Computed values

Within r²SCAN+rVV10, one H2O molecule in amorphous phosphosilicate with a 1:8 phosphorus-to-silicon atom ratio (represented by Si32P4O74) (diffusion-path bottleneck for a single cell, surrounding ring of 6 Si, 1 P and 7 O, nearest atom of the undisturbed glass 2.32 Å from the centre, closest gas–glass pair H–O at 2.05 Å, evaluated at the transition state) (remark: the glass is a bond-switching model; one of the path's saddles is unconfirmed, so the barrier may be too low) is found to have a molecular Bader charge of 0.01 e, a maximum intramolecular bond distance of 0.967 Å, a displacement of the most displaced atom of the amorphous host of 0.42 Å and a glass-network distortion energy ΔE_dist of 0.26 eV.

Within r²SCAN+rVV10, one NO molecule in hydrogenated amorphous silicon nitride (SiN:H) with 20% H (modelled as Si44N62H26) (at one cell's lowest site, centred 2.05 Å from the nearest atom of the undisturbed glass, closest contact N to H 2.15 Å, at rest) (remark: the glass is a bond-switching model; the search can miss sites where the gas takes an electron or reacts) is found to have a molecular Bader charge of -0.16 e, a molecular spin population as a fraction of that of the isolated molecule of 0.96, a separation of the bonded atoms in the molecule of 1.178 Å, a displacement of the most displaced atom of the amorphous host of 0.45 Å and a glass-network distortion energy ΔE_dist of 0.11 eV.